First-principles data

Calculations on one HF molecule in a-SiO<sub>2</sub> (1 OH per 6 Si, Si<sub>36</sub>O<sub>75</sub>H<sub>6</sub> supercell) with transition-state theory on PBE0-D3(BJ) on r²SCAN+rVV10 geometries (remark: not checked against measurements; the glass is a bond-switching model; uncertain by an order of magnitude or more; a real film may be far more permeable; in some cells a lower path may be missing) yield a median log10 gas permeability over 5 cells (mol·m⁻¹·s⁻¹·Pa⁻¹, dilute limit, 200 °C) of -16.7 and a median log10 gas permeability over 5 cells (mol·m⁻¹·s⁻¹·Pa⁻¹, dilute limit, 400 °C) of -16.2. With r²SCAN+rVV10, we obtain for Zr-substituted Al<sub>0.75</sub>Sc<sub>0.25</sub>N in the zinc blende structure, 18.8% of cation sites, charge-balanced by empty cation sites (6.25% of cation sites) (fully relaxed, single Al<sub>24</sub>Sc<sub>12</sub>Zr<sub>9</sub>N<sub>48</sub> SQS) (remark: not checked against measurements) a ΔE vs. wurtzite (B4) of 155.8 meV per formula unit. With HSE06 ΔSCF on r²SCAN+rVV10 geometries, we obtain for an O atom (in Cl2HOSi; bonded to H and Si; accepting an H bond from O, donating an H bond to O) of the adsorbed product of the step O-SiCl3* + H2O → O-SiCl2(OH)* + HCl (earlier: SiCl4 binds at O-H and loses Cl as HCl) on low-cristobalite SiO<sub>2</sub> (101) facet terminated by single silanols at 4.9/nm² (coverage 0.61 × 10¹⁴ cm⁻²) (remark: not checked against measurements; the product may have lower forms) a shift in O 1s core ionisation energy relative to oxygen attached to 2 H in H<sub>2</sub>O gas of -1.37 eV. With r²SCAN+rVV10//rev-vdW-DF2, we obtain for *SiBr<sub>3</sub>N(CH<sub>3</sub>)<sub>2</sub> → *SiBr<sub>2</sub>N(CH<sub>3</sub>)<sub>2</sub> + *Br on t-MoSi<sub>2</sub>(112) (tetragonal phase, Si-terminated) (remark: the same calculation in rev-vdW-DF2 missed its lab check) an E<sub>a</sub> from the adsorbed reactant of 0.70 eV and a transition-state energy referenced to the vapour-phase reactant of -0.39 eV. Calculations on (111) cleavage through a layer of substitutional Zn on Cu sites in Cu in Fm-3m (zinc sheet concentration 4.52/nm², equivalent to 1 in every 4 primitive planar cells, neutral supercell, split at an interlayer distance of 2.06 Å and then relaxed, Zn on the exposed face) with r2SCAN yield a vacuum work function (of the face with Zn) of 4.84 eV. Calculations on a bilayer of MoSSe (S-Mo-Se from the bottom) on WSe2 sliding from AbA BcB to AbA CaC stacking (atomic planes listed from the bottom, A/B/C for anions, layers strained to share one in-plane unit cell) with r²SCAN+rVV10 (remark: not checked against measurements) yield an interlayer binding energy (in AbA BcB stacking) of 21.99 meV/Å², a sliding barrier (out of AbA BcB stacking) of 18.94 meV per unit cell, a sliding barrier per area (out of AbA BcB stacking) of 2.047 meV/Å², an activation barrier E<sub>a</sub> for lateral sliding from the AbA CaC stacking order of 12.24 meV per unit cell and a peak interlayer shear stress (out of AbA BcB stacking) of 519 MPa. Calculations on the band of the symmetric C-H stretch of CH2 bonded to two C (mixed with the symmetric C-H stretch of CH2 bonded to C and Si; one mode per cell) at the reacting site after the step Si-H* + Si(nPr)Cl3 → Si-Si(nPr)Cl2* + HCl on H/Si(100)-(2×1) at 1 ML coverage (one H on each dimerized Si) (computational cell 1.2 nm² in area) with rev-vdW-DF2 (remark: the product may have lower forms) yield an average bond length for the stretching mode of 1.107 Å. With RPBE//r²SCAN+rVV10, we obtain for the reaction O-H* + Hf(NEtMe)4 → O-Hf(NEtMe)3* + HNEtMe (first ligand exchange) on hydroxylated α-Al<sub>2</sub>O<sub>3</sub>(0001) with 15.3 bridging OH/nm² (slab model with a 1.37 nm² lateral cell) (remark: r2SCAN+rVV10 missed its lab check on barriers) an activation energy from the adsorbed state of 0.46 eV, an apparent barrier referenced to separated reactants of 2.10 eV and an energy barrier of the reverse surface reaction, from adsorbed products of 0.04 eV. With optB88-vdW//rev-vdW-DF2, we obtain for the reaction CCH2CH2C* → 2 CH2C* on Ir(111) (remark: not checked against measurements) a ΔE<sub>rxn</sub> (species adsorbed separately) of 0.09 eV. With r²SCAN+rVV10, we obtain for a rearranged model of amorphous InGaZnO<sub>4</sub> with OH termination in which chlorine replaces 0.9 OH groups per square nanometer (periodic surface cell, 1.16 nm² in area) (remark: from a provisional projection; one patch of a glass that a learned potential made) a mean ICOHP of the intact In–O back bonds before modification, for surface In bonded to 1 Cl of the added atoms of -3.20 eV and a mean ICOHP of the intact In–O back bonds after modification, for surface In bonded to 1 added Cl of -3.14 eV. With PBE0-D3(BJ)//ωB97X-D3(BJ), we obtain for the gas-phase dissociative electron attachment e⁻ + Mo(MeCp)(CO)(NO) → Mo(MeCp)(NO)⁻ + CO (remark: not checked against measurements; the double hybrid and the other functionals disagree) a 0 K thermochemical limit for the reaction of 0.97 eV. Calculations on an O atom (bonded to 1 In, 1 Ga and 1 Zn; 3.58 Å from the defect) at interstitial H (charge -1; as H on metal; nearest metals Ga at 1.6 Å, Ga at 2.1 Å, Zn at 2.9 Å, Ga at 3.2 Å and Ga at 3.2 Å) in amorphous In-Ga-Zn-O (In:Ga:Zn = 2:1:2) with r2SCAN (remark: not checked against measurements; a learned potential made the glass; usually not the lowest form at this charge; without the cell's charged background, about 0.2 eV higher per unit of positive charge; with the core hole its sign may differ) yield an O 1s binding energy shift in the initial-state approximation, relative to the O mean in the pristine film of -0.40 eV and an initial-state O 1s core-level binding energy shift relative to the same atom in the defect-free structure of 0.04 eV. With r²SCAN+rVV10, we obtain for a full inhibitor layer of isopropanol (bound by iPrOH + OH* → C3H7O* + H2O) on a-HfO<sub>2</sub> slab with 6.7 surface OH per nm² (surface cell area 1.19 nm², 5.0 molecules nm⁻²) (remark: this method missed its lab check on layers' densities and losses; one patch of a glass that a learned potential made; the full layer is unfavourable at 200 °C and 100 Pa) a mean ΔE<sub>r</sub> per molecule of -0.04 eV and a ΔE<sub>r</sub> of re-attaching the weakest-held molecule of 0.24 eV. With r2SCAN, we obtain for an In atom (bonded to 5 O; 3.53 Å from the defect) at interstitial H (charge -1; as a hydroxyl; nearest metals In at 2.6 Å, In at 2.6 Å, Zn at 2.7 Å, In at 2.8 Å and In at 2.8 Å) in amorphous In-Ga-Zn-O (In:Ga:Zn = 4:1:1) (remark: such values missed their lab check, which had only other elements; a learned potential made the glass; metals trap two of the electrons, and in HSE06 such forms are almost never as stable as charge +1) a ¹¹⁵In C_Q of 163 MHz and an electric-field-gradient (EFG) asymmetry η of 0.55. With r2SCAN, we obtain for a B substitutional on Si complexed with a C antisite on the Si site (B<sub>Si</sub>–C<sub>Si</sub>) in 4H-SiC (4H polytype, charge +1, C1 symmetry, atom: the defect's B, with 3 C as neighbours) (remark: the structure may be metastable in r2SCAN; the structure changed as it relaxed; further local modes may be missing) an ω<sub>E</sub> (stiffest axis, all other atoms clamped) of 756 cm^-1, a single-atom vibrational frequency along the axis of intermediate stiffness with all other atoms frozen of 749 cm^-1 and an Einstein wavenumber along the softest principal axis (all other atoms fixed) of 592 cm^-1. With r2SCAN, we obtain for zinc and niobium co-doped GaN, hexagonal BN-like polymorph with planarity enforced, 33.3% and 16.7% of cation sites respectively (fully relaxed, single Ga<sub>24</sub>Zn<sub>16</sub>Nb<sub>8</sub>N<sub>48</sub> SQS) (remark: not checked against measurements) an a of 3.380 Å and a c lattice parameter of 4.723 Å. Calculations on the reaction [CH3O3S]* + Mo(CO)6 → [CH3O3S]Mo(CO)5* + CO at a full inhibitor layer of methanesulfonic acid (bound by MeSO3H + NH2* → CH3SO3* + NH3; 3.4 per nm²) on amorphous Si3N4 with 4.3 NH2 and 4.3 NH per nm² (1.16 nm² cell, gas at 10 Pa) with transition-state theory on HSE06-D3(BJ)//r²SCAN+rVV10 (remark: not checked against measurements; its edge-sharing tetrahedra may be unusually reactive; one patch of a glass that a learned potential made; the slab has a lower form; with estimated vibrations) yield an Arrhenius activation energy referenced to the adsorbed state at 250 °C of 1.34 eV, a log10(k/s⁻¹) from the adsorbed state at 250 °C of 0.1, a log10(k_−1/s⁻¹) for the reverse step at 250 °C of 10.4 and a log10 of the reaction probability at 250 °C of -10.6. Calculations on migration of the Sn interstitial in TiAlN<sub>2</sub> in I4<sub>1</sub>/amd (ordered alloy) with PBEsol on r²SCAN geometries (remark: not checked against measurements; a lower, disordered structure isn't counted) yield a migration barrier in all three dimensions of 1.81 eV, a highest saddle-point energy along the Sn diffusion path relative to bulk Sn of 15.81 eV, a ΔE (true interstitial − most stable form, on a host atom's site) of 0.98 eV and a direct interstitial hopping barrier (no intermediate substitutional configuration) of 1.05 eV. Calculations on a vanadium substitutional on Sb in rhombohedral Sb<sub>2</sub>Te<sub>3</sub> in R-3m with r²SCAN+rVV10 yield a d<sub>NN</sub>(V–Te) at q = -1 of 2.83 Å and a V dopant offset from the lattice site at q = -1 of 0.22 Å. With r²SCAN-D4//PBE0-D3(BJ), we obtain for the gas-phase reaction NiCl2(SMe2) → NiCl2 + Me2S (remark: this method missed its lab check) a bond dissociation enthalpy at 298 K of 114.0 kJ/mol. Calculations on acid hydrolysis of the Si–N bond in the SiBN cluster model Si(OH)<sub>3</sub>-NHBH<sub>2</sub> by aqueous H<sub>3</sub>O⁺ (3 extra explicit H2O, [etchant] = 1 M, associative pathway) with DLPNO-CCSD(T)/CBS//B3LYP-D4 plus ωB97M-V/SMD solvation (remark: this method missed its lab check; probably too high, as the hydronium must stay beside the bond; ωB97M-V's Si-N barriers are far below those from measured etch rates) yield a Gibbs energy of activation at 25 °C taken as the largest increase from the reactants or any preceding minimum of 90.4 kJ/mol and a common logarithm of the transition-state theory (TST) rate per bond per second in 1 molar etchant at 25 °C of -3.1. With rev-vdW-DF2, we obtain for C–C bond cleavage in C2* to give 2 C* on Ru(10-15) (remark: this method missed its lab check) an E<sub>a</sub> from the adsorbed reactant of 1.76 eV. Calculations on a two-atom system of uncharged Pd and Sn in free space (pair energy minus the sum of the isolated-atom energies, lowest state found) with scalar-relativistic MP2 (remark: not checked against measurements) yield an interatomic potential energy U(r) at r = 1.3 Å of 68.98 eV, an interatomic potential energy U(r) at r = 1.4 Å of 43.12 eV, an interatomic potential energy U(r) at r = 1.5 Å of 26.11 eV, an interatomic potential energy U(r) at r = 1.6 Å of 15.03 eV, an interatomic potential energy U(r) at r = 1.8 Å of 3.339 eV and an interatomic potential energy U(r) at r = 2 Å of -1.241 eV. Calculations on electron ionization of gaseous RhH with loss of a neutral hydrogen atom to leave Rh⁺ + 2e⁻ with r²SCAN-D4//ωB97X-D3(BJ) (remark: not checked against measurements; an atom's spin-orbit lowering may be too small) yield a 0 K thermochemical limit for the reaction of 10.65 eV. Calculations on the gas-phase reaction WCl → W + Cl with CCSD(T)//PBE0-D3(BJ) (remark: a ground state's spin is unsure) yield a bond dissociation enthalpy at 298 K of 398.6 kJ/mol. Calculations on Hf<sub>0.5</sub>Zr<sub>0.5</sub>O<sub>2</sub>:Lu,Ta (3.12 and 3.12 cat%, respectively) in the monoclinic P21/c phase (fully relaxed, single Hf<sub>15</sub>Zr<sub>15</sub>LuTaO<sub>64</sub> SQS) with HSE06 (remark: not checked against measurements) yield an ε<sub>∞</sub> (mean) of 4.39. Calculations on a Sb substitutional on In (Sb<sub>In</sub>) in zinc-blende InP (q = +2, without phonon-carrier scattering) with r²SCAN + T-matrix and Boltzmann transport (remark: this method missed its lab check on dopants that give free carriers; the defect's scattering is probably a little low) yield a number density of defects degrading the 300 K lattice thermal conductivity by 10% of 1.4e+19 cm^-3 and a number density of defects degrading the 300 K lattice thermal conductivity by 50% of 2.2e+20 cm^-3. Calculations on polar orthorhombic (Pca21) HfO2 with Sr on 9.38% of the cation sites and compensating vacancies on 4.69% of the O sites (stress-free, one quasi-random Hf29Sr3O61 cell, single domain, axis 1 the long one and 3 along the polarization as counted from fluorite) with r2SCAN (remark: not checked against measurements; the polar phase is strongly distorted) yield a 31 component of the piezoelectric stress tensor e of 0.03 C/m2, a 32 component of the piezoelectric stress tensor e of -0.57 C/m2, a 15 component of the piezoelectric stress tensor e of 0.43 C/m2 and a 24 component of the piezoelectric stress tensor e of 0.76 C/m2. Calculations on the gas-phase reaction MoO2(OEt)2 → MoO2(OEt) + OEt with r²SCAN-D4//PBE0-D3(BJ) (remark: not checked against measurements) yield a bond dissociation enthalpy at 298 K of 400.7 kJ/mol. Calculations on a free-standing (101) slab, 0.37 nm thick, of CuAl<sub>2</sub> in I4/mcm (6 atomic layers thick, Al surface and Cu subsurface layers on each side, 0.34 Å apart before relaxation) with PBEsol on rescaled r²SCAN geometries yield a DOS at E<sub>F</sub> of 0.524 states/(eV atom). With r2SCAN, we obtain for an O atom (bonded to 2 In and 1 Ga; 2.56 Å from the defect) at an O vacancy holding one H (charge +1; as H on metal; the missing O was bonded to 1 In and 2 Ga; nearest metals Ga at 2.1 Å, Ga at 2.5 Å, In at 3.1 Å, Ga at 3.2 Å and Ga at 3.6 Å) in amorphous ternary oxide containing indium and gallium in a mole ratio of 2 to 1 (remark: not checked against measurements; a learned potential made the glass; without the cell's charged background, about 0.2 eV higher per unit of positive charge; with the core hole its sign may differ) an O 1s binding energy shift in the initial-state approximation, relative to the O mean in the pristine film of -0.07 eV and an initial-state O 1s core-level binding energy shift relative to the same atom in the defect-free structure of -0.08 eV. Calculations on a rearranged form of hydroxylated hexagonal La2O3(0001), with OH, after replacing 7.5 OH per nm² by Br (1.20 nm² cell) with r²SCAN+rVV10 (remark: a rebuilt layer, which a real surface needn't reach) yield an E<sub>VBM</sub> − E<sub>vac</sub> for the upper half of the slab of -6.61 eV and a conduction band edge of the slab's upper half on the absolute (vacuum) scale of -2.33 eV.